| formula | space group | system | method | result |
|---|---|---|---|---|
| K2Si2O5·10H2O | C2, #5 | - | HSE06 hybrid DFT | calculated least direct gap 6.68 eV |
| Cs4Cu5ZnHf2F24 | C2/m, #12 | - | r²SCAN+U | density 4.74 g/cm³; energy above competing phases 5 meV/atom |
| ZrTi2Fe2Rh3Sn3 | P3m1 | - | r2SCAN meta-GGA | calculated band gap 0.00 eV |
| Ni2FeInMo2O8 | Pmma, #51 | - | r²SCAN+U | formation energy -1.68 eV per atom |
| BaYO(BO3) | Amm2 | - | HSE06 hybrid DFT | formation energy -3.18 eV per atom |
| Gd2TaO5 | P2_1/c, #14 | - | r2SCAN meta-GGA | net magnetic moment 0.00 μB per atom |
| MgCrSb | P4/nmm | - | HSE06 hybrid DFT | calculated band gap 0.00 eV |
| LaThCo4B4 | F222 | - | r2SCAN meta-GGA | density 8.52 g/cm³; energy above competing phases 56 meV/atom; cohesive energy 5.76 eV/atom; states at Fermi level 0.49 per eV per atom |
| MgZr2SnO6 | R-3, #148 | - | r²SCAN+rVV10 | volume 14.4 Å³ per atom |
| orthorhombic neodymium chromite | - | (121) facet | r²SCAN+U | surface energy 1.60 J/m² |
| I-copper tungsten sulfide | - | (001) facet | r²SCAN+D4 | ionization potential 5.88 eV |
| Fe2GeO5 | Pbam, #55 | - | HSE06 hybrid DFT | calculated band gap 3.72 eV |